Simulation summary

Q: What does scalar-relativistic MP2 give for an isolated pair of neutral Mo and Ag atoms (lowest electronic state found, head-on collision, by centre-of-mass energy) (remark: not checked against measurements; less sure, as one determinant describes the pair poorly)?
A: The distance of closest approach r_0 at E = 3 eV is 1.924 Å, the distance of closest approach r_0 at E = 10 eV is 1.692 Å and the distance of closest approach r_0 at E = 3000 eV is 0.4914 Å.

Q: What does r2SCAN+rVV10 give for atomic N on adsorbate-free rutile SnO2(110) (coverage 0.78 per nm², reacted: NO (with O from the surface, on Sn)) (remark: not checked against measurements; depends on the slab's thickness; other products may be lower)?
A: The E_ads for reactive adsorption from the gas phase (negative if exothermic) is -2.01 eV.